1. fragmentation of gas-phase Fe(CO)3(PF3)⁺ to PF3⁺ and neutral Fe(CO)3: ωB97M-V//ωB97X-D3(BJ) (remark: not checked against measurements; a ground state's spin is unsure) fragmentation energy at 0 K 5.57 eV
2. gas-phase dissociation WCl5(OtBu)⁺ → WCl5⁺ + OtBu: ωB97M-V//ωB97X-D3(BJ) (remark: not checked against measurements; the ion is at best metastable) fragmentation energy at 0 K 2.18 eV
3. gas-phase dissociation Ru(acac)2(cod)⁻ → Ru(acac)2⁻ + cod, acac: acetylacetonato, cod: 1,5-cyclooctadiene: ωB97M-V//ωB97X-D3(BJ) (remark: not checked against measurements) fragmentation energy at 0 K 2.06 eV
4. gas-phase dissociation Ge(hmds)(OH)⁺ → Ge(hmds)⁺ + OH, hmds: bis(trimethylsilyl)amido: ωB97M-V//ωB97X-D3(BJ) (remark: not checked against measurements) fragmentation energy at 0 K 1.94 eV
5. gas-phase dissociation V(NtBu)Br3⁻ → V(NtBu)Br2⁻ + Br: ωB97M-V//ωB97X-D3(BJ) (remark: not checked against measurements; far from the other functionals; the double hybrid and the other functionals disagree) fragmentation energy at 0 K 3.23 eV
6. gas-phase dissociation SiCpH2⁻ → SiCpH + H⁻: ωB97M-V//ωB97X-D3(BJ) (remark: not checked against measurements) fragmentation energy at 0 K 2.95 eV
7. the gas-phase dissociation GeMe3(NMe2)⁺ → GeMe3 + NMe2⁺ (rearranged): ωB97M-V//ωB97X-D3(BJ) (remark: not checked against measurements) fragmentation energy at 0 K 1.76 eV
8. the gas-phase dissociation Cu(nacnac)(C2H4)⁺ → Cu(C2H4) + nacnac⁺ (rearranged), nacnac: N,N'-dimethyl-2,4-pentanediiminato: ωB97M-V//ωB97X-D3(BJ) (remark: not checked against measurements) fragmentation energy at 0 K 2.54 eV
9. gas-phase dissociation CoCp(CO)(py)⁻ → CoCp(py)⁻ + CO, py: pyridine: ωB97M-V//ωB97X-D3(BJ) (remark: not checked against measurements; spin-contaminated) fragmentation energy at 0 K 0.94 eV
10. gas-phase dissociation Ti(OtBu)4⁻ → Ti(OtBu)3⁻ + OtBu: ωB97M-V//ωB97X-D3(BJ) (remark: not checked against measurements) fragmentation energy at 0 K 4.55 eV
11. gas-phase dissociation La(OH)(OiPr)2⁺ → La(OiPr)2⁺ + OH: ωB97M-V//ωB97X-D3(BJ) (remark: not checked against measurements) fragmentation energy at 0 K 1.69 eV
12. fragmentation of gas-phase Cr(CO)4(OH2)⁺ to H2O⁺ and neutral Cr(CO)4: ωB97M-V//ωB97X-D3(BJ) (remark: not checked against measurements; far from the other functionals; the double hybrid and the other functionals disagree; a ground state's spin is unsure) fragmentation energy at 0 K 6.97 eV
13. gas-phase dissociation CuCl(NCMe)⁻ (rearranged) → Cu(NCMe)⁻ (as loosely held pieces) + Cl, NCMe: acetonitrile: ωB97M-V//ωB97X-D3(BJ) (remark: not checked against measurements; the ion may have a lower form) fragmentation energy at 0 K 4.42 eV
14. gas-phase dissociation Cu(NH3)⁻ (in loosely held pieces) → Cu⁻ + NH3: ωB97M-V//ωB97X-D3(BJ) (remark: not checked against measurements) fragmentation energy at 0 K 0.23 eV
15. the gas-phase dissociation Sc(iPr)Cl2⁺ (rearranged) → ScCl2 + iPr⁺: ωB97M-V//ωB97X-D3(BJ) (remark: not checked against measurements; unsure, as CCSD(T) disagrees) fragmentation energy at 0 K 1.89 eV
16. gas-phase cleavage of BH2(NiPr2)⁺ into BH2 and the rearranged NiPr2⁺ cation: ωB97M-V//ωB97X-D3(BJ) (remark: not checked against measurements) fragmentation energy at 0 K 1.61 eV
17. gas-phase dissociation SiCpH3⁻ → SiCpH2⁻ + H: ωB97M-V//ωB97X-D3(BJ) (remark: not checked against measurements; the ion is at best metastable) fragmentation energy at 0 K 1.63 eV
18. the gas-phase dissociation Y(allyl)3⁺ → Y(allyl)2 + allyl⁺: ωB97M-V//ωB97X-D3(BJ) (remark: not checked against measurements) fragmentation energy at 0 K 4.16 eV
19. the gas-phase dissociation SiMe(NMe2)3⁺ → SiMe(NMe2)2 + NMe2⁺ (rearranged): ωB97M-V//ωB97X-D3(BJ) (remark: not checked against measurements) fragmentation energy at 0 K 2.74 eV
20. the gas-phase dissociation ScEt2(NH2)⁻ (rearranged) → ScEt(NH2) + C2H5⁻: ωB97M-V//ωB97X-D3(BJ) (remark: not checked against measurements) fragmentation energy at 0 K 3.31 eV
21. the gas-phase dissociation Pt(CO)3(CNMe)⁺ → Pt(CO)2(CNMe)⁺ + CO, CNMe: methyl isocyanide: ωB97M-V//ωB97X-D3(BJ) (remark: not checked against measurements; far from the other functionals) fragmentation energy at 0 K 0.59 eV
22. gas-phase dissociation ZnCl(dmae)⁺ (rearranged) → ZnCl + dmae⁺ (rearranged), dmae: 2-dimethylaminoethoxo: ωB97M-V//ωB97X-D3(BJ) (remark: not checked against measurements) fragmentation energy at 0 K 0.69 eV
23. gas-phase dissociation Hf(allyl)(NMe2)3⁺ → Hf(allyl)(NMe2)2 + NMe2⁺ (rearranged): ωB97M-V//ωB97X-D3(BJ) (remark: not checked against measurements) fragmentation energy at 0 K 2.66 eV
24. gas-phase dissociation Y(NH2)(OEt)2⁺ → Y(NH2)(OEt)⁺ + OEt: ωB97M-V//ωB97X-D3(BJ) (remark: not checked against measurements; a structure keeps a stray imaginary mode) fragmentation energy at 0 K 2.20 eV
25. gas-phase dissociation YH(tBu)2⁺ (rearranged) → YH(tBu)⁺ + tBu: ωB97M-V//ωB97X-D3(BJ) (remark: not checked against measurements) fragmentation energy at 0 K 1.38 eV
26. the gas-phase dissociation Nb(tBu)F4⁻ → NbF4⁻ + tBu: ωB97M-V//ωB97X-D3(BJ) (remark: not checked against measurements) fragmentation energy at 0 K 2.03 eV
27. gas-phase dissociation Zr(NMe2)3(SMe)⁺ → Zr(NMe2)2(SMe)⁺ + NMe2: ωB97M-V//ωB97X-D3(BJ) (remark: not checked against measurements) fragmentation energy at 0 K 2.28 eV
28. gas-phase dissociation Te(NEtMe)2⁺ → Te(NEtMe) + NEtMe⁺ (rearranged): ωB97M-V//ωB97X-D3(BJ) (remark: not checked against measurements; the ion is at best metastable) fragmentation energy at 0 K -0.10 eV
29. gas-phase dissociation MnCp(CO)2(PF3)⁺ → Mn(CO)2(PF3)⁺ + Cp: ωB97M-V//ωB97X-D3(BJ) (remark: not checked against measurements; the double hybrid and the other functionals disagree) fragmentation energy at 0 K 3.67 eV
30. loss of PF3 from gas-phase Cr(CO)5(PF3)⁺ to form Cr(CO)5⁺: ωB97M-V//ωB97X-D3(BJ) (remark: not checked against measurements; far from the other functionals; the double hybrid and the other functionals disagree; a ground state's spin is unsure) fragmentation energy at 0 K 1.25 eV
31. the gas-phase dissociation SbH(NEtMe)2⁺ → SbH(NEtMe) + NEtMe⁺ (rearranged): ωB97M-V//ωB97X-D3(BJ) (remark: not checked against measurements) fragmentation energy at 0 K 0.19 eV
32. gas-phase dissociation Sc(NH2)(OiPr)2⁺ → Sc(OiPr)2⁺ + NH2: ωB97M-V//ωB97X-D3(BJ) (remark: not checked against measurements) fragmentation energy at 0 K 1.60 eV